DFT results

When a single Ta adatom on Mg(0001) is calculated with RPBE (remark: the same calculation in r2SCAN+rVV10 missed its lab check on barriers), the hopping diffusion barrier in the easiest direction is 0.051 eV and the barrier for exchange with a surface atom is 0.498 eV. We ran DD-PBE0 on HSE06 geometries on substitutional Ca on the Al site next to substitutional Si on the Al site in α-aluminum oxide (charge +1, spin 1/2, about C1 symmetry, nucleus: Al with 6 O at 1.80 to 2.01 Å, 2.0 Å from the atom with the most spin) and found that its quadrupole coupling eQVzz/h of ²⁷Al is -4.48 MHz and its net spin on the atom (in its Voronoi cell) is -0.008 electrons. We ran HSE06 on r2SCAN geometries on P-4m2 Si₃Ge with 7.5×10²⁰ Cd atoms/cm³ occupying 2.08% of the Si positions (ordered-alloy crystal, periodically repeated neutral dopant, C2v site next to 2 Si and 2 Ge, fixed undoped r2SCAN cell, no spin–orbit coupling) (remark: not checked against measurements; another form is close in energy, and other methods may prefer it) and found that its shift on doping of the fourth-lowest level into which the valence band edge splits is 0.479 eV and its spectral weight of the fourth-lowest level into which the valence band edge splits is 32 %. When substitutional In on the Cd site next to a Cd vacancy in cadmium telluride (CdTe) (charge -1, atom: Te with 1 In at 2.77 Å and 2 Cd at 2.83 Å, 2.6 Å from the defect) is calculated with r2SCAN ΔSCF (remark: such values missed their lab check, which had only other elements), the core-level Te 3d binding-energy shift (relative to the perfect crystal) is -0.31 eV, the initial-state part of the Te 3d shift (relative to the perfect crystal) is -0.29 eV and the final-state (screening) part of the Te 3d shift (relative to the perfect crystal) is -0.02 eV. We ran one-shot HSE06 on r2SCAN+rVV10 orbitals and geometries on a free-standing (-111) slab of monoclinic (P21/c) HfO₂ with 6 cation layers (with 2 H2O taken up on each face, doped with 1 Al for Hf and 1 interstitial H per 44 Å² cell, dopants in the second cation layer) (remark: not checked against measurements) and found that its solution energy (taking up corundum and H2O and giving off monoclinic HfO2) is 1.125 eV per Al. We ran RPBE//r2SCAN+rVV10 on the reaction H(surface) + HBr(g) → Br(surface) + H2(g) on diamond(100)-(2×1), with one H on each dimer atom, after replacing 11.9 H per nm² by Br (1.01 nm² cell) (remark: r2SCAN+rVV10 missed its lab check on metals; a rebuilt layer, which a real surface needn't reach) and found that its mean reaction energy (from zero up to this coverage) is 1.89 eV and its mean reaction energy (from 7.9 per nm² up to this coverage) is 3.07 eV. When substrate-free 1L 2H-WSe₂ with one Cs adatom is calculated with r2SCAN+rVV10 + spin-orbit coupling (remark: a shallow level, mostly set by the cell's size; depends on the cell's size; such values missed their lab check), the transition level above valence band (+1/0) is 1.08 eV, the transition level below conduction band (+1/0) is 0.33 eV and the transition level relative to the vacuum level (+1/0) is -4.01 eV. When Be substituting for Ta in amorphous TaC (arithmetic mean over sites) is calculated with RPBE on r2SCAN geometries (remark: not checked against measurements; a learned potential made the glass; some hops don't start from their lowest state; only 2 sites gave a value; sites were chosen for an easy hop of the host's atom), the barrier to hop into a neighbouring Ta vacancy is 0.27 eV. When GaSb (F-43m) with 6.25% of the Sb atoms replaced by Si (1.1×10²¹ cm⁻³) (neutral dopants in a periodic supercell, lattice constants fixed at the undoped r2SCAN+rVV10 values, without SOC) is calculated with LAK on r2SCAN geometries (remark: not checked against measurements), the Fermi level below the valence band edge is 0.381 eV and the Fermi level below the conduction band edge is 1.132 eV. We ran DD-r2SCAN on P on Si's site next to a vacancy of Si in 4H-SiC (P63mc) (in its lowest form at each charge) (remark: not checked against measurements) and found that its lowest principal value of the elastic dipole (positive if it expands the crystal) (charge -1, Fermi level at the valence band top) is -1.6 eV, its middle principal value of the elastic dipole (positive if it expands the crystal) (charge -1, Fermi level at the valence band top) is -0.7 eV and its highest principal value of the elastic dipole (positive if it expands the crystal) (charge -1, Fermi level at the valence band top) is 4.9 eV. We ran PBEsol ΔSCF on r2SCAN+rVV10 geometries on an N atom (in C4H12N2Ti; bonded to 2 C and Ti, and to Mo of the surface) of the adsorbed product of the step Ti(NMe2)3* → Ti(NMe2)2* + NMe2* (earlier: Ti(NMe2)4 dissociates at its bond to NMe2) on adsorbate-free Mo(110) (θ = 0.89 nm⁻²) (remark: its lab check passed, but had no case like this; the product may have lower forms) and found that its core-level N 1s binding energy (from the Fermi level, calibrated to one measured line) is 398.70 eV. We ran PBEsol ΔSCF on r2SCAN+rVV10 geometries on a C atom (in a molecule with no bond to the surface; bonded to H, 2 C and Hf; one of 10 alike) of intact adsorbed HfCp2Cl2 on (0001) surface of β-Si₃N₄ with NH₂ and NH coverages of 6.0 and 6.0 nm⁻² (θ = 0.67 nm⁻²) (remark: not checked against measurements) and found that its core-level C 1s binding-energy shift (relative to C bonded to H, 2 C and Hf in gaseous HfCp2Cl2) is -1.43 eV. When an O atom (neighbours Ga at 1.82 Å (which has 4 O), In at 2.09 Å (6 O), In at 2.16 Å (4 O); 3.12 Å from the defect) at an O vacancy (charge +1; the missing O was bonded to 2 In and 1 Ga; nearest metals In at 2.0 Å, Ga at 2.0 Å, In at 2.0 Å, In at 3.5 Å and In at 3.9 Å) in a-InGaO (In:Ga = 2:1) is calculated with DFT-r2SCAN (remark: not checked against measurements; a learned potential made the glass; the structure isn't a minimum in HSE06; it may ionize in a larger cell; this form is never the stable one in HSE06), the isotropic ¹⁷O hyperfine coupling is -68.9 MHz, the principal ¹⁷O hyperfine value (smallest in size) is -60.8 MHz, the principal ¹⁷O hyperfine value (middle in size) is -61.0 MHz and the principal ¹⁷O hyperfine value (largest in size) is -84.8 MHz. We ran optB88-vdW//rev-vdW-DF2 on the reaction Hf(CH3NCH2)(N(CH3)2)3* → Hf(N(CH3)2)3* + CH3NCH2* on Si-terminated HfSi(210) (axes b < c < a) (remark: this method puts whole depositions too far uphill) and found that its reaction energy (each species adsorbed separately) is 0.00 eV. When interstitial Zn in BiSbTe3 (P2/m) (an ordered alloy) is calculated with DD-RSH-CAM (remark: an unsure finite-size correction; a lower state may be missing; spin-orbit coupling matters here, and is left out; this method missed its lab check), the transition level above valence band (+2/0) is 0.30 eV and the transition level below conduction band (+2/0) is 0.17 eV. We ran HSE06 on r2SCAN geometries on Br-doped wurtzite CdSe (P6₃mc) with Br on 2.78% of the Se sites (4.9×10²⁰ cm⁻³) (neutral dopants in a periodic supercell, lattice constants fixed at the undoped r2SCAN+rVV10 values, without SOC) (remark: not checked against measurements) and found that its Fermi level above the conduction band edge (undoped host with as many electrons in rigid bands) is 1.107 eV and its density of states at the Fermi level (undoped host with as many electrons in rigid bands) is 1e+21 per eV per cm³.